Computed values

Formula; Space group; System; Method; Remark; Result; observed
MnCo2Ga4; P4/mmm; (102) surface; r²SCAN; -; WF 4.55 eV; -
L12 MnPt₃; -; -; r²SCAN; -; "spectral bandwidth of optical hyperbolicity 0.00 eV; chroma in the L*a*b* color space 7; perceptual lightness L* 79; color coordinate a* 3; b* value -6; lowest principal plasma energy 6.27 eV"; -
TiSn₂O₄; P4₂/mbc, tetragonal; gap: HSE06, wavelength: 589, thickness: 500; r²SCAN with independent particles and HSE06's gap, where absorption reaches 1 per μm; by direct transitions alone, 0.05 eV above the indirect gap; optical absorption edge taken at α = 1 μm⁻¹ 2.01 eV; -
La₃Pd₄Zn₄; Immm, orthorhombic; -; r²SCAN; -; "clean-limit London penetration depth (r2SCAN, with any spin-orbit correction) 66 nm; clean-limit coherence length (r2SCAN, with any SOC correction) 658 nm; λ⟨ω²⟩ 58.7 meV²; r2SCAN logarithmically averaged phonon energy ħω_log, with the spin-orbit coupling correction if any 8.3 meV"; -
CuCdAlS3; Cm; -; strained cells' levels (r²SCAN, without spin-orbit coupling); -; deformation potential constant for holes 1.2 eV; -
Rb2NaMnF6; I4/mmm; -; HSE; the magnetic order is undecided; net magnetic moment μ 0.40 μB per atom; -
CdSnP₂; I4̄2d, tetragonal; temperature: 300; Boltzmann equation in PET-MAD, on a structure that the potential relaxed and DFT didn't; -; "fractional contribution of the wave-like channel to κph at T = 300 K from the BTE using a machine-learning potential (MLP) 1.00 %; 4ph share of the total scattering rate of heat-carrying phonons at 300 K (phonon BTE with an ML potential) 17.0 %; phonon mean-free-path at a normalised accumulated thermal conductivity of 0.5 at 300 K (Peierls–Boltzmann equation, ML interatomic potential) 371.4 nm; aa component of the lattice thermal conductivity tensor at 300 K (phonon Boltzmann equation, ML interatomic potential) 17.53 W m⁻¹ K⁻¹; MLIP-BTE κl ∥ b at 300 K 17.53 W m⁻¹ K⁻¹; c-axis κ_lat at 300 K from Boltzmann transport with a machine-learned force field 17.79 W m⁻¹ K⁻¹"; thermal conductivity = 14 W/(m K) (chalcopyrite, 300 K)
MgHgCd₂S₄; I4̄2m, tetragonal; -; AMSET without the carriers' screening of phonons (r²SCAN's bands fitted to HSE06's, with spin-orbit coupling); -; "polar optical phonon (POP) fraction of intrinsic electron scattering at 600 K 96 %; AMSET peak σS² along the most favourable axis divided by σS² along the least favourable axis at equal n-type doping and 600 K 1.1; AMSET power factor at 600 K and optimal electron doping along the most favourable axis 2.8 μW/(cm K²); AMSET n-type conductivity at 600 K for n = 10¹⁹ cm⁻³ 69 S/cm; AMSET-calculated mobility at 600 K for an electron concentration of 10¹⁹ cm⁻³ 43 cm²/Vs"; -
Ca₃In₂O₆; Pmc2₁, orthorhombic; -; r²SCAN+U; -; volume 13.3 Å³ per atom; -
BaSr₃Zr₄O₁₂; I4mm, tetragonal; -; r²SCANh; -; calculated band gap 4.66 eV; -
Cu3Mn3Te8; R-3m; (0001) surface; r²SCAN; -; WF 5.20 eV; -
Cu2HgSiSe2S2; C2; -; AMSET without the carriers' screening of phonons (r²SCAN's bands fitted to HSE06's, with spin-orbit coupling); -; "n-type carrier mobility at 600 K computed with AMSET 109 cm²/Vs; maximum n-type power factor at 600 K (AMSET) 5.0 μW/(cm K²); S (AMSET, ne = 10¹⁹ cm⁻³, T = 600 K) -183 μV K⁻¹; ZT at optimal n-type doping (T = 600 K, assumed κL) 0.25; electron drift mobility along the second-best axis at T = 600 K from AMSET 119 cm²/Vs; inverse electron lifetime due to polar phonons in the impurity-free crystal at 600 K 78.0 per ps"; -
CdZnGe₂P₄; I4̄, tetragonal; -; r²SCANh; -; formation energy per atom -0.23 eV/atom; -
YS2; Immm; -; HSE; -; calculated band gap 2.15 eV; -
Sc11Ga10; I4/mmm; -; r²SCAN; -; net magnetic moment μ 0.00 μB per atom; -
FeCo5; P-3m1; (10-13) surface; r²SCAN; -; specific surface energy 2.69 J/m^2; -
Cu₂InGaTe₄; I4̄, tetragonal; -; Boltzmann equation in r²SCAN+rVV10; -; "ratio of coherence conductivity κc to total lattice thermal conductivity κL at 300 K (BTE with the r2SCAN functional) 1.06 %; max/min LTC anisotropy at 300 K (DFT-r2SCAN + BTE) 1.07; lattice thermal conductivity along the least conductive direction at 300 K (BTE, r2SCAN) 8.17 W m⁻¹ K⁻¹; mean relative phonon linewidth at 300 K (BTE, r2SCAN) 1.21 %; direction-averaged lattice thermal conductivity κL at 300 K from dispersion-corrected r2SCAN 8.56 W m⁻¹ K⁻¹"; -
TaW₇; P4/mmm, tetragonal; (112) slab; r²SCAN+rVV10; -; WF 4.90 eV; -
V2Si2O7; P-1; start: r²SCAN; DFT (r²SCAN); -; band gap of the r2SCAN starting point for G0W0 1.03 eV; -
Ca2Rh3Au; R-3m; -; r²SCAN, from the Fermi surface; -; direction-averaged plasma frequency 3.31 eV; -
Y₂Ag₃; I4/mmm, tetragonal; -; the RPA on formation and cohesion (on r²SCAN's orbitals); -; "formation energy from exact exchange plus RPA correlation (EXX+RPA) -0.32 eV/atom; RPA cohesive energy 3.68 eV/atom"; -
Al2MoO6; P42/mnm; -; Boltzmann equation in r²SCAN+U; -; "κC/(κP + κC) at T = 300 K (r2SCAN+U phonon BTE) 5.61 %; κL,max/κL,min at 300 K from the r²SCAN+U phonon BTE 1.17; smallest principal value of the lattice thermal conductivity tensor at 300 K from the Boltzmann transport equation with r²SCAN+U 11.45 W m⁻¹ K⁻¹; r2SCAN+U BTE mode-averaged phonon linewidth normalized by frequency at 300 K 1.85 %; average lattice thermal conductivity at 300 K (r2SCAN+U) 12.8 W m⁻¹ K⁻¹"; -
MnNiSi2; P21; -; r²SCAN+DMFT at 600 K with a fixed double counting, paramagnetic, with an assumed rate for phonons; -; DMFT resistivity at 600 K 227 μΩ cm; -
CaSeO₄; Pbcn, orthorhombic; (001) slab; r²SCAN; -; ionization potential 7.69 eV; -